Computed values

Iodine substituting for sulfur (I_S) (site 1 of 3) in MoS₃SeTa (P3m1, no. 156) (substitution level 1/12) was studied in PET-OMat-S (machine-learned potential) (remark: doubtful: it includes the strain energy of another functional's geometry), where its substitutional energy equals 0.6 eV.

Mo substituting for W in ThWB4 (Cmmm) (1 in 4) was studied in r2SCAN, where its substitutional energy equals -0.3 eV.

Gallium substituting for germanium (Ga_Ge) (4-fold site) in Ge₄N₈SiSn (C2/m, no. 12) (substitution level 1/8) was studied in revTPSS (remark: doubtful: it includes the strain energy of another functional's geometry), where its substitutional energy equals 0.4 eV.

Within r2SCAN, chlorine substituting for oxygen (Cl_O) (site 1 of 2) in Cs₃O₈Ta (I4̄2m, no. 121) (substitution level 1/16) is found to have a substitutional energy of -0.5 eV.

Tellurium substituting for arsenic (Te_As) in AsAuSr (Cmcm, no. 63) (+3% biaxial strain in the (101̄0) plane (indexed on the ordered cell), 1 in 8) was studied in PET-OMat-S (machine-learned potential), where its substitutional energy equals -0.2 eV.

Within PBEsol, bismuth substituting for silicon (Bi_Si) in ordered Ni₂Ge₀.₅Si₀.₅ (Pmn2₁, no. 31) (substitution level 1/4) is found to have a substitutional energy of 3.2 eV.

Lead substituting for tungsten (Pb_W) in MoN₃TaW (R3, no. 146) (+0.75% biaxial strain in the (0001) plane, 1/4 doping) was studied in PBEsol (remark: doubtful: it includes the strain energy of another functional's geometry), where its substitutional energy equals 4.0 eV.

Within r2SCAN, Ta substituting for Hf (next to 2 C and 4 N) in Hf2CN (P-1) (1 in 16) is found to have a substitutional energy of 1.6 eV.